First-principles data

PBE run on hexagonal CdAl₂SnO₆ [P6̄m2], at 9 GPa finished: calculated band gap E_g = 0.00 eV
PBE0@PBE run on GaAlBP3 [C2221], +4.5% shear strain between [010] and [001] finished: calculated band gap E_g = 2.39 eV
rSCAN run on monoclinic VMo₃N₄ [P2/m], lattice parameters set to NbMo₃N₄ values finished: calculated band gap E_g = 0.00 eV
r²SCAN+rVV10 run on BiSb₃Te₆, 2D sheet finished: calculated band gap E_g = 0.98 eV
GW (G0W0 from PBE) run on wurtzite AlAs [P6₃mc] finished: calculated band gap E_g = 2.37 eV; vs expt.: AlAs (F-43m): band gap = 2.16 eV (298 K)
HSE06@PBE run on InBiC3N6 [R3c] finished: calculated band gap E_g = 3.60 eV
LDA run on GeCrTe₃, 2D sheet, isotropic in-plane strain of +1.6% finished: calculated band gap E_g = 0.33 eV
GW (G0W0 from LDA) run on zinc-blende BeSe [F-43m], -3.6% uniaxial strain along [111], other dimensions held finished: calculated band gap E_g = 3.21 eV; vs expt.: unstrained BeSe (F-43m): band gap = 4.0 eV